- trigonal ordered W0.5Mo0.5Si2C3 in P3m1: BEEF-vdW density of electronic states g(E) within roughly 0.4 eV on either side of the Fermi level 0.320 states/eV per atom
- tetragonal ordered Ta0.5Nb0.5W in P4mm: DFT (LDA) density of electronic states g(E) within roughly 0.4 eV on either side of the Fermi level 0.683 states/eV per atom
- rhombohedral Hf6CN5 in R-3: mTASK density of electronic states g(E) within roughly 0.4 eV on either side of the Fermi level 0.185 states/eV per atom
- orthorhombic CdPb2Se2Te in Immm, neutral tellurium antisite on the selenium site (Te_Se), simulation box of 30 atoms: DFT-PBEsol density of electronic states g(E) within roughly 0.4 eV on either side of the Fermi level 0.143 states/eV per atom
- AlB2-type MgB2 in P6/mmm: vdW-DF3-opt1 density of electronic states g(E) within roughly 0.4 eV on either side of the Fermi level 0.234 states/eV per atom
- orthorhombic Mo13Ti3 in Amm2, vanadium at the molybdenum position (site 6 of 7), 1 out of 26: DFT-HSE06 density of electronic states g(E) within roughly 0.4 eV on either side of the Fermi level 0.546 states/eV per atom
- hexagonal ZnSc4N3 in P63/mmc, yttrium at the scandium position (Y_Sc) (6-fold site), Y doping level: 4.17%: DFT-HSE06 density of electronic states g(E) within roughly 0.4 eV on either side of the Fermi level 0.279 states/eV per atom
- monoclinic SnIn7La4Ca2Sr2 in Cm, pair in the close arrangement: optB88-vdW density of electronic states g(E) within roughly 0.4 eV on either side of the Fermi level 0.703 states/eV per atom
- cubic CuCoTi2 in Fm-3m, nickel at the copper position (Ni_Cu), 1 out of 8: DFT-HSE06 density of electronic states g(E) within roughly 0.4 eV on either side of the Fermi level 0.676 states/eV per atom
- monoclinic MoTa3N4 in P2/m, carbon at the nitrogen position (C_N) (next to 1 Mo and 5 Ta), 1 out of 16: DFT-PBEsol density of electronic states g(E) within roughly 0.4 eV on either side of the Fermi level 0.325 states/eV per atom
- hexagonal AlCo3Zr2 in P63/mmc, platinum at the cobalt position (Pt_Co), Pt doping level: 16.7%: HISS (remark: doubtful: the average over energy may be far from the value at the Fermi level itself, and can even change the other way) density of electronic states g(E) within roughly 0.4 eV on either side of the Fermi level 0.467 states/eV per atom
- CrPd3 in Pm-3m: DFT (LDA) density of electronic states g(E) within roughly 0.4 eV on either side of the Fermi level 1.170 states/eV per atom, electron spin polarization in an energy window around EF 57.81 %, maximum local spin moment 2.512 Bohr magnetons, MAE (positive for easy axis) 0.000 meV/atom, MCA energy density (+ easy axis, − easy plane) 0.000 MJ/m³, atomic orbital magnetic moment (most magnetic element) 0.012 Bohr magnetons